Computed values

| Formula | Functional | Remark | Result |
|---|---|---|---|
| P4/mbm YB4(001) on I4/mmm Ca4Sb2O(001) | r2SCAN+rVV10 with HSE06 band edges | this method failed a lab check: a barrier's change between two metals on one substrate | Ec − EF at the interface 1.72 eV; EF − Ev at the interface -0.35 eV |
| Pm-3n Mo3Ge(110) on I-42d AgAlTe2(110) | r2SCAN+rVV10 with HSE06 band edges | this method failed a lab check: a barrier's change between two metals on one substrate | Ec − EF at the interface 0.89 eV; EF − Ev at the interface 1.07 eV |
| PrPt2 (100) on Sb2Se3 (100) | r2SCAN+rVV10 | this method failed a lab check: work of separation | ideal work of separation (W_sep) 2.52 J/m² |
| Im-3m Mo(110) on Fm-3m HfO2(111) | r2SCAN+rVV10 | - | minimum interfacial distance 2.19 angstrom; dipole potential step across the interface 0.83 eV |
| Y5Sn3 on c-BN (110) | r2SCAN meta-GGA | - | specific interfacial energy 2.57 J/m² |
| FePt (001) on top of Ca3WO6 (010) | r2SCAN+rVV10 with HSE06 band edges | this method failed a lab check: a barrier's change between two metals on one substrate | Ec − EF at the interface 0.97 eV; EF − Ev at the interface 3.65 eV |
| Tc (0001) on AgScO2 (01-12) | r2SCAN+rVV10 | - | minimum interfacial distance 2.09 angstrom; dipole potential step across the interface 1.16 eV |
| NbAu2 on InGaP2(001) | r2SCAN meta-GGA | - | specific interfacial energy 0.85 J/m² |
| LiCl (100)/Ge (100) heterointerface | r2SCAN+rVV10 with HSE06 band edges | - | valence band lineup (film measured from the substrate) -3.58 eV; conduction band lineup (film measured from the substrate) 3.64 eV |
| SrAs (10-10)/rhombohedral MoS2 (0001) heterointerface | r2SCAN+rVV10 with HSE06 band edges | - | valence band lineup (film measured from the substrate) 0.65 eV; conduction band lineup (film measured from the substrate) -0.19 eV |
| LaCu2 (10-11) on La2O2Te (101) | r2SCAN+rVV10 | this method failed a lab check: work of separation | ideal work of separation (W_sep) 1.22 J/m² |
| MoC (10-10) on IrO2 (110) | r2SCAN+rVV10 | - | ideal work of separation (W_sep) 2.49 J/m²; minimum interfacial distance 1.39 angstrom; Φ(film) − Φ(substrate) -0.56 eV |